DFT results

compound	space group	method	remark	magnetic moment [μ_B/atom]	experiment
Fe$_{2}$O$_{3}$	C2/m	HSE06	-	0.0	Fe2O3 (γ, Fd-3m): saturation moment per atom = 0.48 μB (per Fe8/3O4 formula unit)
Rb3AgAu3	Cmcm	r2SCAN+rVV10	-	0.0	-
lithium niobate-type ZnGeO$_{3}$	-	r²SCAN	-	0.0	-
Tm$_{3}$As$_{2}$S$_{3}$	I4/mmm	r²SCAN	4f moments left out	0.0	-